Computed values

Within DFT (PBEsol), BaCuBi [P63/mmc, #194] is found to have a C44 of 27.39 GPa, an isotropic Poisson ratio (VRH) of 0.245, a longitudinal sound speed in the polycrystalline material of 3.236 km/s, a v_t (polycrystal) of 1.882 km/s and a Debye temperature (elastic) of 200.8 K.

Within PET-MAD-S 1.6 (machine-learned potential), AgCu2Cl4 [P-42m, #111] is found to have a C44 of 3.80 GPa, an isotropic Poisson ratio (VRH) of 0.428, a longitudinal sound speed in the polycrystalline material of 2.662 km/s, a v_t (polycrystal) of 0.947 km/s and a Debye temperature (elastic) of 111.6 K.

Within SevenNet-l3i5 (machine-learned potential), Rh8Cu [I4/mmm] is found to have a C44 of 141.6 GPa, an isotropic Poisson ratio (VRH) of 0.326, a longitudinal sound speed in the polycrystalline material of 5.640 km/s, a v_t (polycrystal) of 2.866 km/s and a Debye temperature (elastic) of 396.6 K.

Within PET-MAD-S 1.6 (machine-learned potential), InGaAlP3 [P3m1, #156] is found to have a C44 of 34.85 GPa, an isotropic Poisson ratio (VRH) of 0.270, a Vickers hardness predicted by an empirical model of 6.039 GPa, a longitudinal sound speed in the polycrystalline material of 5.775 km/s, a v_t (polycrystal) of 3.241 km/s and a Debye temperature (elastic) of 382.5 K.

Ta2Ni [I4/mmm, #139] (on the lattice of Ta2Pt) was studied in DFT (r2SCAN), where its C44 equals 50.18 GPa.

Within DFT (PBEsol), HgInAsS [R3m, #160] is found to have a C44 of 19.26 GPa, an isotropic Poisson ratio (VRH) of 0.328, a longitudinal sound speed in the polycrystalline material of 3.608 km/s, a v_t (polycrystal) of 1.824 km/s and a Debye temperature (elastic) of 203.0 K.

CsRbCd2SbP [P-3m1] (on the lattice of CsRbZn2SbP) was studied in PET-OMat-S (machine-learned potential), where its C44 equals 12.02 GPa, its isotropic Poisson ratio (VRH) equals 0.329, its longitudinal sound speed in the polycrystalline material equals 3.257 km/s, its v_t (polycrystal) equals 1.644 km/s and its Debye temperature (elastic) equals 172.1 K.

Ti3TaCd2C2 [P3m1] (on the lattice of Ti3TaIn2C2) was studied in PET-MAD-S 1.6 (machine-learned potential), where its C44 equals 66.09 GPa, its isotropic Poisson ratio (VRH) equals 0.258, its longitudinal sound speed in the polycrystalline material equals 5.381 km/s, its v_t (polycrystal) equals 3.072 km/s and its Debye temperature (elastic) equals 411.5 K.

Ba4Zr3Se10 [I4/mmm, #139] was studied in MACE-MPA-0 (machine-learned potential), where its C44 equals 13.77 GPa, its isotropic Poisson ratio (VRH) equals 0.322, its longitudinal sound speed in the polycrystalline material equals 3.888 km/s, its v_t (polycrystal) equals 1.993 km/s and its Debye temperature (elastic) equals 212.8 K.

Pt2Zn4AlSi [P-6m2, #187] was studied in PET-OMAD-S (machine-learned potential), where its C44 equals 30.38 GPa, its isotropic Poisson ratio (VRH) equals 0.343, its longitudinal sound speed in the polycrystalline material equals 4.474 km/s, its v_t (polycrystal) equals 2.187 km/s and its Debye temperature (elastic) equals 296.0 K.

K2AgAuTe2 [P-6m2, #187] was studied in MACE-MPA-0 (machine-learned potential), where its C44 equals 7.08 GPa, its isotropic Poisson ratio (VRH) equals 0.279, its longitudinal sound speed in the polycrystalline material equals 2.736 km/s, its v_t (polycrystal) equals 1.514 km/s and its Debye temperature (elastic) equals 155.9 K.

Within EAM (force field), CoNi2Cu2 [P-3m1, #164] is found to have a C44 of 49.83 GPa, an isotropic Poisson ratio (VRH) of 0.308, a longitudinal sound speed in the polycrystalline material of 5.146 km/s, a v_t (polycrystal) of 2.711 km/s and a Debye temperature (elastic) of 401.1 K.

V2Pb [I4/mmm, #139] was studied in PET-OMat-S (machine-learned potential), where its C44 equals 68.17 GPa, its isotropic Poisson ratio (VRH) equals 0.275, its longitudinal sound speed in the polycrystalline material equals 4.360 km/s, its v_t (polycrystal) equals 2.429 km/s and its Debye temperature (elastic) equals 313.1 K.

In4B2P3As3 [P3m1, #156] was studied in DFT (PBEsol), where its C44 equals 28.87 GPa, its isotropic Poisson ratio (VRH) equals 0.316, its Vickers hardness predicted by an empirical model equals 4.493 GPa, its longitudinal sound speed in the polycrystalline material equals 4.677 km/s, its v_t (polycrystal) equals 2.425 km/s and its Debye temperature (elastic) equals 289.1 K.

Within SevenNet-0 (machine-learned potential), RbLiIrF6 [P312, #149] is found to have a C44 of 10.86 GPa, an isotropic Poisson ratio (VRH) of 0.332, a longitudinal sound speed in the polycrystalline material of 3.045 km/s, a v_t (polycrystal) of 1.526 km/s and a Debye temperature (elastic) of 197.6 K.

Within SevenNet-l3i5 (machine-learned potential), CrRh2Ni9 [P4/mmm, #123] is found to have a C44 of 108.9 GPa, an isotropic Poisson ratio (VRH) of 0.333, a longitudinal sound speed in the polycrystalline material of 5.694 km/s, a v_t (polycrystal) of 2.847 km/s and a Debye temperature (elastic) of 421.0 K.